Computed values

C4H8Cl2N8Zn (P-1) | r2SCAN+rVV10 | EFG V_zz (Zn) 2.03 ×10²¹ V/m² | EFG asymmetry parameter η at the Zn site 0.73 | magnitude of C_Q(Zn) 5.97 MHz | highest nuclear quadrupole resonance frequency of zinc 1.65 MHz
Al12 Cu7 La2 (P-3) | r2SCAN | lanthanum 5d density of states at the Fermi energy per eV per lanthanum atom 0.55 | lanthanum 4f density of states at the Fermi energy per eV per lanthanum atom 0.093 | copper 3d density of states at the Fermi energy per eV per copper atom 0.067 | aluminum 3p density of states at the Fermi energy per eV per aluminum atom 0.27
Ag1 F6 Rb2 Zn1 (I4/mmm) | r2SCAN | electron band mass 3.70 m_e
Co2 Sc2 Zr3 (C2/m) | r2SCAN | elastic constant C44 45.8 GPa | elastic constant C55 34.5 GPa | elastic constant C66 53.7 GPa | elastic constant C15 -0.5 GPa | elastic constant C25 2.8 GPa | elastic constant C35 2.5 GPa
Co1 Ga2 Ni1 (Fm-3m) | r2SCAN | saturation magnetic polarisation J_s 0.33 T | degree of spin polarisation at the Fermi energy 23 %
Nb3 Ti1 (P4/mmm) | r2SCAN | n(Ti 3d) per atom summed over filled states 2.8 | band center ε_3d − E_F of occupied Ti states -1.18 eV | n(Nb 4d) per atom summed over filled states 4.3 | band center ε_4d − E_F of occupied Nb states -1.68 eV
Fe1 Pd3 (R-3m) | r2SCAN | interband part of Im ε(ω) at a photon energy of 3 eV 13 | interband part of Im ε(ω) at a photon energy of 5 eV 5.4
EuGaSn (P63/mmc) | r2SCAN | mean Bader charge on europium atoms 1.26 e | mean Bader charge on gallium atoms -0.43 e | mean Bader charge on tin atoms -0.83 e
O8 Sn1 W2 (P2/c) | r2SCAN | G 59.7 GPa | Young's modulus of elasticity 153 GPa | Poisson's ratio 0.28 | density 7.54 g/cc | bulk modulus 117 GPa | Ranganathan–Ostoja-Starzewski anisotropy index 0.10
Al1 Hf3 Zn2 (P4/mmm) | r2SCAN | hafnium 5d density of states at the Fermi energy per eV per hafnium atom 0.91 | zinc 3d density of states at the Fermi energy per eV per zinc atom 0.013 | aluminum 3p density of states at the Fermi energy per eV per aluminum atom 0.11
Na3LaTi2Nb2O12 (C2) | r2SCAN | n(Nb 4d) per atom summed over filled states 2.5 | occupied Nb 4d band center relative to the valence band maximum -3.74 eV | n(O 2p) per atom summed over filled states 4.9 | occupied O 2p band center relative to the valence band maximum -2.24 eV
Ag2 Br6 Hg1 Sn1 (R3) | r2SCAN+rVV10 | ΔH_f -0.55 eV per atom